optB88-vdW run on Ca-Pd-Ag compound Ca6Pd5Ag (Cmmm, no. 65), neutral Ca on the Pd site (CaPd) (site 3 of 3), 36-atom host supercell, chemical potentials taken from the elemental phases (remark: doubtful: it includes the strain energy of another functional's geometry) finished: formation energy E_f = 2.22 eV
SevenNet-0 (machine-learned potential) run on calcium hafnium niobium nitride (Ca4HfNb3N8) (R-3m, no. 166), neutral Nb vacancy defect (VNb), 32-atom host supercell, chemical potentials taken from the elemental phases finished: formation energy E_f = 3.86 eV
PET-OMAD-S (machine-learned potential) run on calcium magnesium platinum phosphide (Ca2MgPt7P3) (I-4m2, no. 119), neutral Pt vacancy defect (VPt) (site 2 of 4), 26-atom host supercell, chemical potentials taken from the elemental phases finished: formation energy E_f = 1.80 eV
SevenNet-0 (machine-learned potential) run on hafnium niobium titanium carbide (Hf4Nb2TiC7) (Imm2, no. 44), neutral C vacancy defect (VC) (site 6 of 7), 28-atom host supercell, chemical potentials taken from the elemental phases finished: formation energy E_f = 0.95 eV
r2SCAN run on Hf3CuZn8 (Cm), neutral Zn vacancy (site 4 of 4), 36-atom cell, from the pure elements finished: formation energy E_f = 1.00 eV
optB88-vdW run on Ca-Pd-Bi compound CaPd3Bi (Imma, no. 74), neutral Pd on the Bi site (PdBi), 30-atom host supercell, chemical potentials taken from the elemental phases (remark: doubtful: it includes the strain energy of another functional's geometry) finished: formation energy E_f = -0.19 eV
r2SCAN run on Cd3AsI3 (Pm, no. 6), neutral As vacancy defect (VAs), 28-atom host supercell, chemical potentials taken from the elemental phases finished: formation energy E_f = 2.44 eV
PET-OMAD-S (machine-learned potential) run on gold copper indium sulfide (AuCu2InS4) (I-42m, no. 121), neutral Au vacancy defect (VAu), 32-atom host supercell, chemical potentials taken from the elemental phases finished: formation energy E_f = 0.90 eV
r2SCAN run on ordered Sc0.5In0.5N (P1, no. 1), neutral interstitial Cu (Cu_i), 24-atom host supercell, chemical potentials taken from the elemental phases finished: formation energy E_f = 3.26 eV
PET-MAD-S 1.6 (machine-learned potential) run on La-Rh-Zn compound La2Rh3Zn (R-3m, no. 166), neutral Zn on the Rh site (ZnRh), 24-atom host supercell, chemical potentials taken from the elemental phases finished: formation energy E_f = 0.65 eV
PBEsol run on Sc-Ta-Co compound Sc3TaCo4 (P4/mmm, no. 123), neutral Ta on the Co site (TaCo) (8-fold site), 32-atom host supercell, chemical potentials taken from the elemental phases finished: formation energy E_f = 2.93 eV
HSE06 run on BiAuOS (Cmme, no. 67), neutral interstitial H (H_i), 32-atom host supercell, chemical potentials taken from the elemental phases (remark: doubtful: it includes the strain energy of another functional's geometry) finished: formation energy E_f = 1.62 eV
HSE06 run on Ca2Cu3ZnGe4 (P-4m2), neutral Cu vacancy (4-fold site), 30-atom cell, from the pure elements (remark: doubtful: it includes the strain energy of another functional's geometry) finished: formation energy E_f = 1.33 eV
PET-OMat-S (machine-learned potential) run on strontium platinum gold silicide (Sr2Pt3AuSi4) (P-4m2, no. 115), neutral Pt on the Au site (PtAu), 40-atom host supercell, chemical potentials taken from the elemental phases finished: formation energy E_f = -1.12 eV
AM05 run on palladium gallium fluoride (PdGaF6) (P-1, no. 2), neutral F vacancy defect (VF) (site 2 of 3), 32-atom host supercell, chemical potentials taken from the elemental phases (remark: doubtful: it includes the strain energy of another functional's geometry) finished: formation energy E_f = 2.34 eV
SevenNet-0 (machine-learned potential) run on Pt2VS4Te2 (P-1, no. 2), neutral Pt vacancy defect (Va_Pt), 36-atom host supercell, chemical potentials taken from the elemental phases (remark: doubtful: it includes the strain energy of another functional's geometry) finished: formation energy E_f = 2.33 eV
BEEF-vdW run on Ta3Nb2C5 (Immm), neutral Ta vacancy (site 1 of 2), 50-atom cell, from the pure elements (remark: doubtful: it includes the strain energy of another functional's geometry) finished: formation energy E_f = 3.85 eV
BEEF-vdW run on indium gallium aluminum phosphide (InGa3Al2P6) (C2, no. 5), neutral In interstitial (In_i), 36-atom host supercell, chemical potentials taken from the elemental phases (remark: doubtful: it includes the strain energy of another functional's geometry) finished: formation energy E_f = 4.54 eV
r2SCAN+rVV10 run on ZnCd5S2Se4 (Cm, no. 8), neutral Cd vacancy defect (VCd) (site 3 of 5), 36-atom host supercell, chemical potentials taken from the elemental phases finished: formation energy E_f = 4.00 eV
PBEsol run on lanthanum rhodium platinum boride (LaRh2PtB) (P4/mmm, no. 123), neutral B vacancy defect (VB), 30-atom host supercell, chemical potentials taken from the elemental phases finished: formation energy E_f = 0.92 eV
PET-MAD-S 1.6 (machine-learned potential) run on Y4SiSeS2 (P2/m, no. 10), neutral S vacancy defect (VS) (site 2 of 2), 32-atom host supercell, chemical potentials taken from the elemental phases finished: formation energy E_f = 4.74 eV
PET-OMat-S (machine-learned potential) run on Hg7Se3Te4 (Cm), neutral Se vacancy (site 1 of 3), 42-atom cell, from the pure elements finished: formation energy E_f = 0.97 eV
LDA run on uranium tungsten boride (UWB4) (Cmmm, no. 65), neutral interstitial O (O_i), 24-atom host supercell, chemical potentials taken from the elemental phases (remark: doubtful: it includes the strain energy of another functional's geometry) finished: formation energy E_f = -0.76 eV
r2SCAN+rVV10 run on scandium cobalt silicide (Sc2CoSi2) (P4/mbm, no. 127), neutral Sc vacancy defect (VSc), 30-atom host supercell, chemical potentials taken from the elemental phases finished: formation energy E_f = 3.50 eV
r2SCAN run on strontium rhodium tin arsenide (SrRh6Sn3As) (P-6m2, no. 187), neutral Sr interstitial (Sr_i), 33-atom host supercell, chemical potentials taken from the elemental phases (remark: doubtful) finished: formation energy E_f = 4.80 eV
r2SCAN run on manganese hafnium fluoride (MnHfF6) (Fm-3m, no. 225), neutral F vacancy defect (VF), 32-atom host supercell, chemical potentials taken from the elemental phases finished: formation energy E_f = 6.58 eV
PBEsol run on ordered Sn0.4375Si0.0625Ge0.5 (P1, no. 1), neutral Si on the Ge site (SiGe) (site 1 of 8), 32-atom host supercell, chemical potentials taken from the elemental phases finished: formation energy E_f = 0.21 eV
PET-OMAD-S (machine-learned potential) run on Ta4Nb2TiC7 (Cm), neutral Nb vacancy (site 1 of 2), 42-atom cell, from the pure elements finished: formation energy E_f = 4.37 eV
MS-PBEl run on Ba-Au-Zn-Al compound Ba2Au3Zn4Al (P-4m2, no. 115), neutral Zn vacancy defect (VZn) (site 2 of 3), 40-atom host supercell, chemical potentials taken from the elemental phases (remark: doubtful: it includes the strain energy of another functional's geometry) finished: formation energy E_f = 0.69 eV
PBEsol run on Tl2AgAsSe4 (P1, no. 1), neutral interstitial H (H_i), 32-atom host supercell, chemical potentials taken from the elemental phases finished: formation energy E_f = 0.85 eV
r2SCAN run on barium gold germanide (Ba2Au5Ge3) (P-4m2, no. 115), neutral Au vacancy defect (VAu) (site 2 of 4), 30-atom host supercell, chemical potentials taken from the elemental phases finished: formation energy E_f = 0.63 eV
r2SCAN run on Ga3NP2 (I-4m2), neutral N-on-P antisite, 30-atom cell, from the pure elements finished: formation energy E_f = 0.15 eV